Computed values

According to r2SCAN+rVV10, LaY2ScAs4 (P2/m) has a CIE 1976 lightness of 67, a colour parameter a* of 0.00, a b* of 1 and a C*ab of 1.